As2Se3 (C2/m, monoclinic), Nb incorporated on the As sublattice (NbAs), 4i site, CN = 6 (Se), mean d = 2.68 Å by r2SCAN+rVV10 (remark: this charge state isn't settled) -> Bader charge of the Nb atom in charge state 0 1.71 e
ferroelectric LiO3Ta (R3c, rhombohedral), Nb incorporated on the Ta sublattice (NbTa) by r2SCAN meta-GGA -> Bader charge of the Nb atom in charge state +3 2.82 e, Bader charge of the Nb atom in charge state 0 2.90 e, Bader charge of the Nb atom in charge state -1 2.67 e
Al2MgO4 spinel, Nb incorporated on the Mg sublattice (NbMg) by r2SCAN meta-GGA (remark: may be far off, from a poor partition) -> Bader charge of the Nb atom in charge state +3 2.79 e, Bader charge of the Nb atom in charge state +2 2.42 e, Bader charge of the Nb atom in charge state +1 1.99 e, Bader charge of the Nb atom in charge state 0 1.45 e, Bader charge of the Nb atom in charge state -2 0.56 e